Computed values

formula & symmetry & case & functional & remark & result \\
\hline
hydroxylated α-Al2O3(0001), with 15.3 bridging OH per nm² & - & C atom (in C4H10AlO3; bonded to 2 H, C and Al; one of 2 alike) of the adsorbed product of the step O-AlEt2* + O3 → O-AlEt(CH2CH2-OOOH)* (earlier: AlEt3 monomer binds at O-H and loses Et as C2H6), coverage 0.73 per nm² & PBEsol ΔSCF on r2SCAN+rVV10 geometries & its lab check passed, but had no case like this; the product may have lower forms & BE(C 1s) relative to E$_{vac}$ of the surface prior to adsorption (single-line experimental calibration) 287.48 eV \\
gaseous MoF2(NH2) & - & name: amidodifluoromolybdenum & binary-encounter-Bethe (BEB) theory on G0W0 levels//ωB97X-D3(BJ) & not checked against measurements & total electron-impact ionization cross section Q$_{ion}$(10 eV) 0.129 Å²; total electron-impact ionization cross section Q$_{ion}$(12 eV) 0.562 Å²; total electron-impact ionization cross section Q$_{ion}$(15 eV) 1.37 Å²; total electron-impact ionization cross section Q$_{ion}$(20 eV) 3.44 Å²; total electron-impact ionization cross section Q$_{ion}$(30 eV) 6.43 Å²; total electron-impact ionization cross section Q$_{ion}$(50 eV) 9.17 Å² \\
wurtzite aluminium nitride & - & yttrium–vacancy defect pair (YAl–VN), charge -2, spin 1/2, about Cs symmetry, nucleus: Y with 4 N at 2.22 to 2.90 Å, part of the defect and with the most spin & HSE & hardly checked against measurements for such a metal; the orbital term is left out, and may be large; the isotropic part lacks core polarization & isotropic HFCC of ⁸⁹Y -21.1 MHz; axial component b of the ⁸⁹Y hyperfine tensor (where A∥ = a + 2b) -12.5 MHz \\
solid Lu(C2H12B2N)3(thf) (C2H12B2N has SMILES [BH3-][N+]([BH3-])(C)C) & - & molecular crystal, space group P21/c, 4 formula units per primitive cell & r2SCAN+rVV10//rev-vdW-DF2 & the same calculation in rev-vdW-DF2 missed its lab check on differences between like compounds & solid-to-gas enthalpy change at 298 K 151.1 kJ/mol \\
amorphous In-Ga-Zn oxide (In:Ga:Zn = 1:4:1) & - & O atom (bonded to 1 In and 2 Ga; 3.43 Å from the defect) at an O vacancy holding one H (charge -1; as H on metal; the missing O was bonded to 2 Ga and 1 Zn; nearest metals Ga at 1.5 Å, Ga at 1.5 Å, Zn at 2.1 Å, Zn at 3.5 Å and Zn at 3.6 Å) & HSE06 on r2SCAN geometries & such values missed their lab check; a learned potential made the glass; metals trap two of the electrons, and in HSE06 such forms are almost never as stable as charge +1 & ¹⁷O QCC (C_Q) 5.17 MHz \\
amorphous oxide of In and Zn in the atomic ratio 1:5 & - & O atom (bonded to 1 In and 3 Zn; 3.10 Å from the defect) at an O vacancy holding two H (charge 0; as two H on metals; the missing O was bonded to 2 In and 2 Zn; nearest metals Zn at 2.1 Å, Zn at 2.1 Å, In at 2.2 Å, In at 2.8 Å and Zn at 3.2 Å) & LAK on r2SCAN geometries & such values missed their lab check; a learned potential made the glass & ¹⁷O QCC (C_Q) 2.02 MHz \\
isolated W adatom on Mo(211) & - & - & r2SCAN+rVV10 & the adatom is metastable, as it's lower once it enters or rearranges the surface; the slab's magnetism may be an artefact & d$_{min}$(adatom–Mo) at the lowest-energy adsorption site 2.39 angstrom; height above the topmost atom of the clean surface at the most stable adsorption site 1.08 angstrom; q$_{Bader}$ at the most stable adsorption site -0.29 e; size of the adatom's Hirshfeld spin moment at its lowest-energy binding site 0.01 μB \\
($\bar{1}$11)-oriented monoclinic HfO$_2$ after surface hydroxylation (2.3 × 10¹⁴ terminal and 2.3 × 10¹⁴ bridging OH groups/cm²) & - & surface O atom (bonded to H and Hf, and to Ta of the adsorbate; donating an H bond to O; 0.3 Å above the adsorbate-free surface's top heavy atom) beside intact adsorbed TaF5, coverage 0.76 per nm² & r2SCAN on r2SCAN+rVV10 geometries & partly dissociated, with a bond stretched by over 18%; a bond of the surface opens & Bader charge on O in the ground state -1.28 e; net Bader charge of the core-ionized oxygen atom, core-hole charge included -0.81 e \\
gaseous MnCp(CO)2(NCMe)⁺ & - & doublet, cation of: (acetonitrile)dicarbonyl(cyclopentadienyl)manganese & ωB97X-D3(BJ) & - & ZPVE 4.108 eV \\
a-Na$_2$Si$_2$O$_5$ & - & one He atom, at one cell's lowest site, centred 2.71 Å from the nearest atom of the undisturbed glass, closest contact He to Na 2.72 Å & r2SCAN+rVV10 & not checked against measurements; a learned potential made the glass & incorporation energy relative to the isolated gas species (negative if bound) -0.03 eV; zero-point energy correction to the solution energy 0.02 eV \\
hexagonal lanthanum sesquioxide & P$\bar{3}$m1 & nitrogen–nitrogen defect pair (NO–NO), charge +1, spin 1/2, on the O site with 6 La at a mean 2.73 Å and the O site with 4 La at a mean 2.39 Å, about Cs symmetry, nucleus: O with 4 La at 2.35 to 2.43 Å, 4.96 Å from the atom with the most spin & HSE & this charge is never the stable one & Fermi contact hyperfine coupling a$_{iso}$ of ¹⁷O -2.86 MHz; axial component of the ¹⁷O hyperfine tensor, (A∥ − A$_{iso}$)/2 -0.76 MHz; e²qQ/h for ¹⁷O -0.56 MHz; η$_Q$ 0.02; spin-up minus spin-down electron count in the atom's Voronoi cell 0.004 electrons; p-orbital spin population in the atom's PAW sphere 0.003 electrons \\
gaseous MnCp(C2Me2)(CO) & - & name: (2-butyne)(carbonyl)(cyclopentadienyl)manganese & G0W0@ωB97X-D3(BJ)//ωB97X-D3(BJ) & not checked against measurements; a ground state's spin is unsure & binding energy of occupied level 25, counted from the highest, with levels of like energy grouped 17.9 eV; binding energy of occupied level 26, counted from the highest, with levels of like energy grouped 17.9 eV; binding energy of occupied level 27, counted from the highest, with levels of like energy grouped 18.0 eV; binding energy of occupied level 28, counted from the highest, with levels of like energy grouped 21.7 eV; binding energy of occupied level 29, counted from the highest, with levels of like energy grouped 22.5 eV; binding energy of occupied level 30, counted from the highest, with levels of like energy grouped 23.5 eV \\
HCOOH(ads) → HCO(ads) + OH(ads) on F-covered Ir(211), initial F coverage 12.8 atoms nm⁻² & - & 1.09 nm² cell & optB88-vdW//rev-vdW-DF2 & not checked against measurements; the layer rearranges into a higher form than its reference, and a lower one may exist & ΔE$_{rxn}$ (species adsorbed separately) 1.05 eV \\
reaction Hf(N(CH3)2)3(Cp)* → Hf(N(CH3)2)2(Cp)* + N(CH3)2* on Hf/N-terminated HfN(100) & - & - & harmonic transition-state theory on optB88-vdW//rev-vdW-DF2 & the same calculation in rev-vdW-DF2 missed its lab check on barriers; only an estimate, as no saddle converged & log10 of the forward rate coefficient in s⁻¹ at 200 °C 12.1; log10 of the forward rate coefficient in s⁻¹ at 300 °C 12.1; log10 of the forward rate coefficient in s⁻¹ at 400 °C 12.1; log10 k$_b$ (s⁻¹ per site, unit coverages) at 300 °C 0.9; log10 of the reactive sticking probability at 300 °C 0.0 \\
luzonite Ga3AlAs4 & P-43m & Er on Ga's site, an ordered alloy & r²SCAN & - & QTAIM charge of the Er atom with the defect in the 0 charge state 1.71 e \\
AlMo$_3$ & Pm$\bar{3}$n & suspended (100)-oriented film, 1.42 nm in thickness,, 11 atomic layers, both faces Al/Mo-terminated, 300 K, current along the more conductive in-plane <100> axis & r²SCAN & not checked against measurements & Sharvin conductance per unit width with E$_F$ shifted by -0.2 eV 9.22 G₀/nm; Sharvin conductance per unit width with E$_F$ shifted by -0.1 eV 10.1 G₀/nm; Sharvin conductance per unit width with E$_F$ shifted by +0.1 eV 10.5 G₀/nm; Sharvin conductance per unit width with E$_F$ shifted by +0.2 eV 11.3 G₀/nm \\
the gas-phase protolysis YCl3 + HCOOH → Y(HCOO)Cl2 + HCl & - & - & ωB97X-D3(BJ) & - & r_Y–O (new bond in product 1) 2.26 angstrom; first-product Mayer bond order for the newly created Y–O bond 1.00; Y Hirshfeld charge (first product) 0.85 e; H-Cl distance (new bond, second product) 1.28 angstrom; MBO of the newly formed H–Cl bond in product 2 0.99 \\
dissociation of SiH$_2$I$_2$* into SiH$_2$I* and I* on the Si-terminated (112) surface of tetragonal MoSi$_2$ precovered with 5.6 I atoms/nm² & - & 1.24 nm² cell & optB88-vdW//rev-vdW-DF2 & not checked against measurements; the surface itself rearranges; the layer rearranges into a higher form than its reference, and a lower one may exist; an adsorbed state may be short-lived; the search may have missed a lower arrangement of the layer & ΔE$_{rxn}$ (species adsorbed separately) 0.50 eV \\
ordered Ga$_{0.25}$Al$_{0.75}$P & P$\bar{4}$3m & strontium substituting for gallium (SrGa), an ordered alloy & r²SCAN & - & nearest-neighbour distance d$_{NN}$ of Sr (neighbour: P), charge +1 2.82 angstrom; Sr off-site displacement, q = +1 0.45 angstrom; nearest-neighbour distance d$_{NN}$ of Sr (neighbour: P), charge 0 2.78 angstrom; Sr off-site displacement, q = 0 0.52 angstrom; nearest-neighbour distance d$_{NN}$ of Sr (neighbour: P), charge -1 2.79 angstrom; Sr off-site displacement, q = -1 0.08 angstrom \\
amorphous InGaZnO$_4$ with a low mass density of 5.24 g cm⁻³ & - & O atom (of those within 4 Å) whose 1s level changes most at an O vacancy (charge +2) & r2SCAN with half a core hole & such values missed their lab check; a learned potential made the glass; some sites aren't minima in HSE06; most sites include a lasting rearrangement of the glass & mean O K-edge absorption onset over 35 sites (cross-section threshold 0.25 Mb, 1 eV broadening, calibrated to the measured ZnO peak) 531.61 eV; onset energy E$_{onset}$ of the O K absorption edge at 0.25 Mb (smallest of 35 site values, 1 eV broadening, calibrated against the measured ZnO peak) 530.55 eV; maximum O K-edge absorption onset over 35 sites (cross-section threshold 0.25 Mb, 1 eV broadening, calibrated to the measured ZnO peak) 532.56 eV; standard deviation (1σ) of the O K-edge absorption onset over 35 sites 0.62 eV; mean O K-edge leading-edge position at 0.25 Mb for the 3 sites with 1 Ga and 2 Zn in the first coordination shell (1 eV broadening, calibrated to the experimental ZnO peak position) 531.68 eV; mean O K-edge leading-edge position at 0.25 Mb for the 3 sites with 2 In and 1 Ga in the first coordination shell (1 eV broadening, calibrated to the experimental ZnO peak position) 531.51 eV \\
the reaction Al(N(CH3)2)3* + ZrBr4* → Al(N(CH3)2)3Br* + ZrBr3* on Al-terminated D023-ZrAl3(110) & - & - & harmonic transition-state theory on r2SCAN+rVV10//rev-vdW-DF2 & the same calculation in rev-vdW-DF2 missed its lab check on barriers & log10 of the forward rate constant in s⁻¹ at 200 °C, per site at unit coverages -2.1; log10 of the forward rate constant in s⁻¹ at 300 °C, per site at unit coverages 0.7; log10 of the forward rate constant in s⁻¹ at 400 °C, per site at unit coverages 2.6; log10 k$_b$ (s⁻¹ per site, unit coverages) at 300 °C 9.7 \\
Cl$_2$ adsorbed on the bare (111) facet of Pt & - & coverage 0.94 per nm², reacted: split into 2 × Cl (on Pt), 1 Cl-Cl bond opened & RPBE & - & shortest Cl-Pt bond length between adsorbate and surface 2.51 angstrom \\
Si on C's site near the interface of Al2O3 on 4H-SiC(0001) & - & 5.8 Å into the 4H-SiC from interface 2, the C face, (000-1), of 4H-SiC against Al2O3, at a site bonded to 4 Si & HSE & one site in one model; this method missed its lab check & vertical transition level for charge +1 to 0 above the VBM of 4H-SiC 0.70 eV; Franck-Condon relaxation energy in charge state 0 after the vertical transition from +1 0.38 eV; vertical transition level for charge 0 to +1 above the VBM of 4H-SiC 0.03 eV; Franck-Condon relaxation energy in charge state +1 after the vertical transition from 0 0.30 eV; mass-weighted displacement ΔQ between charge states +1 and 0 1.0 amu^½ Å \\
bimolecular gas-phase exchange RuOF$_4$ + Al(C$_2$H$_5$)$_3$ → RuO(C$_2$H$_5$)F$_3$ + Al(C$_2$H$_5$)$_2$F & - & - & PW6B95-D3(BJ)//ωB97X-D3(BJ) (ωB97X-V for some structures) & not checked against measurements & activation enthalpy at 298 K relative to the separated reactants on the singlet surface -60.4 kJ/mol \\
Al(CH$_3$)$_3$ on the Al/Ru-terminated (110) surface of RuAl & - & - & optB88-vdW//rev-vdW-DF2 & the same calculation in rev-vdW-DF2 missed its lab check & adsorption energy, with more negative values meaning stronger binding -1.77 eV; E$_{form}$ (ref. Al(s), CH$_4$(g), H$_2$(g)) 0.05 eV \\
(01$\bar{1}$2) GaF$_3$ at the fivefold site & - & reaction GaH2* + F* + H2(g) → GaH3* + HF(g) at a top Ga atom (originally bonded to 5 F), 2.01 nm² cell & r2SCAN+rVV10 & not checked against measurements; a state may be metastable & reaction energy ΔE for taking up the ligand 1.40 eV \\
TMS-functionalized α-cristobalite SiO$_2$(101) with 2.4 O-TMS and 2.4 OH per nm² & - & C atom (in a molecule with no bond to the surface; bonded to H and 2 C; one of 5 alike) of intact adsorbed SiPh(OMe)3, coverage 0.61 per nm² & r2SCAN ΔSCF on r2SCAN+rVV10 geometries & not checked against measurements; one of several forms of this termination & core-level C 1s binding-energy shift (relative to C bonded to H and 2 C in gaseous SiPh(OMe)3, a mean over 5 such atoms) -0.16 eV; initial-state part of the C 1s shift (relative to C bonded to H and 2 C in gaseous SiPh(OMe)3, a mean over 5 such atoms) 0.34 eV; final-state (screening) part of the C 1s shift (relative to C bonded to H and 2 C in gaseous SiPh(OMe)3, a mean over 5 such atoms) -0.50 eV \\
H/Al(111) at a coverage of 29.0 atoms/nm² & - & recoil ejection of Al from the surface, kick along the outward normal to the Al atom, which has 6 Al-H and 1 Al-Al bonds to the surface and lies 1.93 Å below the highest atom, 0.83 nm² cell at 0 K & r²SCAN & - & pre-kick mean Al-H bond length to the surface 1.75 angstrom; length of its Al-Al bond to the surface (before the kick) 2.63 Å; Bader effective charge of the struck aluminum atom before momentum transfer 2.27 e; average QTAIM charge of the Al atoms directly bonded to it before the impulse 1.61 e; average QTAIM charge of the H atoms directly bonded to it before the impulse -0.78 e \\
ScN & Fm-3m & in tension along [100], other stresses relaxed & r²SCAN & - & strain perpendicular to both the pulling direction and [010] at 1% axial extension -0.2 %; strain perpendicular to both the pulling direction and [010] at 2.5% axial extension -0.5 % \\
second transition state in the aqueous cleavage of the Zn-O bond of Zn(OH)(H2O)2-OZn(OH)(H2O)2 (a cluster model of an oxide of In, Ga, Zn or Sn, such as IGZO or ITO) by H2PO4⁻ & - & 3 further explicit waters, etchant at 1 mol/L, a path on which the metal first binds the new group; at this point: H transfer & B3LYP-D4/C-PCM & - & distance between the central Zn and the leaving O 2.261 angstrom; absolute value of the imaginary frequency 471 cm⁻¹ \\
cubic yttrium sesquioxide & Ia$\bar{3}$ & iron substituting for yttrium (FeY), in its lowest form at each charge & HSE & not checked against measurements & defect relaxation volume in charge state -1 at E$_F$ = E$_{VBM}$ -4.4 Å³; relaxation volume at charge -1, Fermi level at the bottom of the conduction band -9.0 Å³ \\
amorphous Ga$_2$O$_3$ & - & Ga atom (bonded to 5 O; 3.56 Å from the defect) at interstitial H (charge +1; as a hydroxyl; nearest metals Ga at 2.3 Å, Ga at 2.6 Å, Ga at 2.7 Å, Ga at 2.7 Å and Ga at 2.9 Å) & LAK on r2SCAN geometries & such values missed their lab check; a learned potential made the glass & ⁷¹Ga quadrupole coupling C_Q (eQV_zz/h) 12.5 MHz \\